Compound & Case & Theory & Remark & ¹⁷O quadrupolar coupling constant C_Q [MHz] & EFG asymmetry parameter η \\
\hline
amorphous InGaZnO$_{4}$ with a low mass density of 5.24 g cm⁻³ & O atom (bonded to 3 In; 4.00 Å from the defect) at interstitial H (charge +1; as a hydroxyl; nearest metals Ga at 2.5 Å, Zn at 2.5 Å, Zn at 2.9 Å, In at 3.1 Å and In at 3.4 Å) & r2SCAN & such values missed their lab check; a learned potential made the glass; the sign means little, as η is near 1 & -4.92 & 0.97 \\